Simulation summary

LDA run on Hf4Zr2NbN7 in C2/m finished: electronic density of states near the Fermi level (within about 0.4 eV) = 0.331 states/eV per atom
MACE-MPA-0 (machine-learned potential) run on Na₃Ag₃O₂I₂ in P4̄m2, -2% biaxial strain in the (001) plane finished: volume = 20 Å3/atom